{"compound": "Mn3Pd12Zn", "space_group": "#123", "method": "DFT-r2SCAN", "manganese 3d occupation number per atom": 5.4, "occupied Mn 3d band center relative to the Fermi level [eV]": -2.93, "palladium 4d occupation number per atom": 9.4, "occupied Pd 4d band center relative to the Fermi level [eV]": -2.68, "zinc 3d occupation number per atom": 10, "occupied Zn 3d band center relative to the Fermi level [eV]": -7.02}
{"compound": "C7H9NO3", "space_group": "#19", "method": "r2SCAN+rVV10", "nitrogen 2p occupation number per atom": 1.8, "centroid of the occupied N 2p PDOS (E_VBM = 0) [eV]": -7.93}
{"compound": "LiAgI2", "space_group": "#156", "method": "r2SCAN+rVV10", "silver 4d occupation number per atom": 9.9, "centroid of the occupied Ag 4d PDOS (E_VBM = 0) [eV]": -2.81, "iodine 5p occupation number per atom": 5.6, "centroid of the occupied I 5p PDOS (E_VBM = 0) [eV]": -2.22}
{"compound": "CsCaYBr6", "space_group": "P-31c", "method": "r2SCAN+rVV10", "cesium 5p occupation number per atom": 6.0, "centroid of the occupied Cs 5p PDOS (E_VBM = 0) [eV]": -6.07, "yttrium 4d occupation number per atom": 1.7, "bromine 4p occupation number per atom": 5.6, "centroid of the occupied Br 4p PDOS (E_VBM = 0) [eV]": -0.85}
{"compound": "WMo3Te4S4", "space_group": "P-6m2", "method": "r2SCAN+rVV10", "tellurium 5p occupation number per atom": 4.0, "occupied Te 5p band center relative to the Fermi level [eV]": -3.33, "sulfur 3p occupation number per atom": 4.3, "occupied S 3p band center relative to the Fermi level [eV]": -4.52}
{"compound": "La2Pd4InAl3", "space_group": "#115", "method": "DFT-r2SCAN", "lanthanum 5d occupation number per atom": 2.0, "occupied La 5d band center relative to the Fermi level [eV]": -2.34, "lanthanum 4f occupation number per atom": 0.1, "occupied La 4f band center relative to the Fermi level [eV]": -1.90, "palladium 4d occupation number per atom": 9.3, "occupied Pd 4d band center relative to the Fermi level [eV]": -3.53}
{"compound": "Ru3PdGa4", "space_group": "#47", "method": "DFT-r2SCAN", "gallium 4p occupation number per atom": 2.0, "occupied Ga 4p band center relative to the Fermi level [eV]": -4.15}
{"compound": "BaGaN", "space_group": "#12", "method": "DFT-r2SCAN", "nitrogen 2p occupation number per atom": 3.6, "occupied N 2p band center relative to the Fermi level [eV]": -5.79}
{"compound": "CrMnRhGa", "space_group": "#216", "method": "DFT-r2SCAN", "chromium 3d occupation number per atom": 5.0, "occupied Cr 3d band center relative to the Fermi level [eV]": -2.43, "manganese 3d occupation number per atom": 5.5, "occupied Mn 3d band center relative to the Fermi level [eV]": -3.06, "rhodium 4d occupation number per atom": 8.4, "occupied Rh 4d band center relative to the Fermi level [eV]": -2.99}
{"compound": "N4I", "space_group": "#33", "method": "r2SCAN+rVV10", "nitrogen 2p occupation number per atom": 3.0, "occupied N 2p band center relative to the Fermi level [eV]": -5.94, "iodine 5p occupation number per atom": 4.9, "occupied I 5p band center relative to the Fermi level [eV]": -2.04}
{"compound": "Pd5Cu", "space_group": "C2/m", "method": "DFT-r2SCAN", "palladium 4d occupation number per atom": 9.3, "occupied Pd 4d band center relative to the Fermi level [eV]": -2.59, "copper 3d occupation number per atom": 9.8, "occupied Cu 3d band center relative to the Fermi level [eV]": -1.92}
{"compound": "Sc2Rh5GeSi2", "space_group": "#127", "method": "DFT-r2SCAN", "scandium 3d occupation number per atom": 1.7, "occupied Sc 3d band center relative to the Fermi level [eV]": -3.01, "rhodium 4d occupation number per atom": 8.4, "occupied Rh 4d band center relative to the Fermi level [eV]": -3.37, "germanium 4s occupation number per atom": 1.4, "occupied Ge 4s band center relative to the Fermi level [eV]": -9.54}
{"compound": "C10H22N4S2", "space_group": "#14", "method": "r2SCAN+rVV10", "carbon 2p occupation number per atom": 2.9, "centroid of the occupied C 2p PDOS (E_VBM = 0) [eV]": -5.55, "hydrogen 1s occupation number per atom": 0.6, "centroid of the occupied H 1s PDOS (E_VBM = 0) [eV]": -5.99, "nitrogen 2p occupation number per atom": 3.0, "centroid of the occupied N 2p PDOS (E_VBM = 0) [eV]": -4.28}
{"compound": "Mg2InSn3", "space_group": "#123", "method": "DFT-r2SCAN", "indium 5s occupation number per atom": 1.5, "occupied In 5s band center relative to the Fermi level [eV]": -4.16, "indium 5p occupation number per atom": 1.5, "occupied In 5p band center relative to the Fermi level [eV]": -3.96, "tin 5s occupation number per atom": 1.7, "occupied Sn 5s band center relative to the Fermi level [eV]": -6.94}
{"compound": "(NH4)2Zn5(HPO3)6·4H2O", "space_group": "P-1", "method": "r2SCAN+rVV10", "nitrogen 2p occupation number per atom": 4.2, "centroid of the occupied N 2p PDOS (E_VBM = 0) [eV]": -6.78, "hydrogen 1s occupation number per atom": 0.6, "centroid of the occupied H 1s PDOS (E_VBM = 0) [eV]": -5.44, "zinc 3d occupation number per atom": 9.9, "centroid of the occupied Zn 3d PDOS (E_VBM = 0) [eV]": -3.63}
{"compound": "Li3Al2RhO6", "space_group": "#12", "method": "DFT-r2SCAN", "aluminum 3p occupation number per atom": 0.6, "centroid of the occupied Al 3p PDOS (E_VBM = 0) [eV]": -5.31, "rhodium 4d occupation number per atom": 7.4, "centroid of the occupied Rh 4d PDOS (E_VBM = 0) [eV]": -2.16, "oxygen 2p occupation number per atom": 5.2, "centroid of the occupied O 2p PDOS (E_VBM = 0) [eV]": -3.93}
{"compound": "Y3Zn2In3", "space_group": "#63", "method": "DFT-r2SCAN", "indium 5p occupation number per atom": 2.8, "occupied In 5p band center relative to the Fermi level [eV]": -2.22}
{"compound": "CoPtAl2", "space_group": "#123", "method": "DFT-r2SCAN", "cobalt 3d occupation number per atom": 8.0, "occupied Co 3d band center relative to the Fermi level [eV]": -2.13, "platinum 5d occupation number per atom": 9.1, "occupied Pt 5d band center relative to the Fermi level [eV]": -4.53, "aluminum 3p occupation number per atom": 2.3, "occupied Al 3p band center relative to the Fermi level [eV]": -4.82}
{"compound": "Ir2HfAl", "space_group": "#139", "method": "DFT-r2SCAN", "iridium 5d occupation number per atom": 8.0, "occupied Ir 5d band center relative to the Fermi level [eV]": -3.42, "hafnium 5d occupation number per atom": 3.0, "occupied Hf 5d band center relative to the Fermi level [eV]": -3.84, "aluminum 3p occupation number per atom": 2.3, "occupied Al 3p band center relative to the Fermi level [eV]": -4.36}
{"compound": "ZrRhPtIn", "space_group": "#216", "method": "DFT-r2SCAN", "zirconium 4d occupation number per atom": 2.8, "occupied Zr 4d band center relative to the Fermi level [eV]": -3.28, "rhodium 4d occupation number per atom": 8.4, "occupied Rh 4d band center relative to the Fermi level [eV]": -2.53, "platinum 5d occupation number per atom": 8.9, "occupied Pt 5d band center relative to the Fermi level [eV]": -3.97}
{"compound": "BiCrO4", "space_group": "#65", "method": "r2SCAN+U", "oxygen 2p occupation number per atom": 5.0, "centroid of the occupied O 2p PDOS (E_VBM = 0) [eV]": -3.46}
{"compound": "MgH4C4O6", "space_group": "I222", "method": "DFT-r2SCAN", "hydrogen 1s occupation number per atom": 0.5, "centroid of the occupied H 1s PDOS (E_VBM = 0) [eV]": -5.93, "carbon 2p occupation number per atom": 2.2, "centroid of the occupied C 2p PDOS (E_VBM = 0) [eV]": -5.73, "oxygen 2p occupation number per atom": 4.8, "centroid of the occupied O 2p PDOS (E_VBM = 0) [eV]": -3.46}
{"compound": "Rb4MnBr7", "space_group": "#12", "method": "r2SCAN+U+rVV10", "rubidium 4p occupation number per atom": 6.0, "centroid of the occupied Rb 4p PDOS (E_VBM = 0) [eV]": -9.24, "manganese 3d occupation number per atom": 5.2, "centroid of the occupied Mn 3d PDOS (E_VBM = 0) [eV]": -3.74, "bromine 4p occupation number per atom": 5.6, "centroid of the occupied Br 4p PDOS (E_VBM = 0) [eV]": -1.19}
{"compound": "ZrSb", "space_group": "#194", "method": "r2SCAN+rVV10", "zirconium 4d occupation number per atom": 3.2, "occupied Zr 4d band center relative to the Fermi level [eV]": -2.61, "antimony 5s occupation number per atom": 1.5, "occupied Sb 5s band center relative to the Fermi level [eV]": -10.11, "antimony 5p occupation number per atom": 3.7, "occupied Sb 5p band center relative to the Fermi level [eV]": -3.43}
{"compound": "Rb3GdBr2Cl4", "space_group": "C2", "method": "r2SCAN+rVV10", "rubidium 4p occupation number per atom": 6.0, "centroid of the occupied Rb 4p PDOS (E_VBM = 0) [eV]": -8.80, "gadolinium 5d occupation number per atom": 1.6, "gadolinium 4f occupation number per atom": 7.1, "centroid of the occupied Gd 4f PDOS (E_VBM = 0) [eV]": -3.21, "bromine 4p occupation number per atom": 5.6}
{"compound": "HoYO2Te", "space_group": "P21/m", "method": "DFT-r2SCAN", "holmium 5d occupation number per atom": 1.4, "centroid of the occupied Ho 5d PDOS (E_VBM = 0) [eV]": -4.06, "yttrium 4d occupation number per atom": 1.4, "centroid of the occupied Y 4d PDOS (E_VBM = 0) [eV]": -4.06, "oxygen 2p occupation number per atom": 4.9, "centroid of the occupied O 2p PDOS (E_VBM = 0) [eV]": -4.16}
{"compound": "Mo12Ge3Si", "space_group": "#47", "method": "DFT-r2SCAN", "silicon 3p occupation number per atom": 2.8, "occupied Si 3p band center relative to the Fermi level [eV]": -4.45}
{"compound": "C8H9CuN5O3S", "space_group": "#2", "method": "r2SCAN+rVV10", "copper 3d occupation number per atom": 9.3, "centroid of the occupied Cu 3d PDOS (E_VBM = 0) [eV]": -2.76, "carbon 2p occupation number per atom": 2.6, "centroid of the occupied C 2p PDOS (E_VBM = 0) [eV]": -5.66, "oxygen 2p occupation number per atom": 4.5, "centroid of the occupied O 2p PDOS (E_VBM = 0) [eV]": -4.46}
{"compound": "Lu3NbO7", "space_group": "#2", "method": "DFT-r2SCAN", "oxygen 2p occupation number per atom": 4.9, "centroid of the occupied O 2p PDOS (E_VBM = 0) [eV]": -2.42}
{"compound": "La2Ni", "space_group": "#63", "method": "DFT-r2SCAN", "lanthanum 5d occupation number per atom": 2.3, "occupied La 5d band center relative to the Fermi level [eV]": -1.43, "lanthanum 4f occupation number per atom": 0.2, "occupied La 4f band center relative to the Fermi level [eV]": -1.30, "nickel 3d occupation number per atom": 8.8, "occupied Ni 3d band center relative to the Fermi level [eV]": -2.00}
{"compound": "TaNbPd2B2", "space_group": "#38", "method": "DFT-r2SCAN", "boron 2p occupation number per atom": 2.6, "occupied B 2p band center relative to the Fermi level [eV]": -4.99}
{"compound": "Hg2TeS", "space_group": "#160", "method": "r2SCAN+rVV10", "sulfur 3p occupation number per atom": 5.0, "occupied S 3p band center relative to the Fermi level [eV]": -3.34}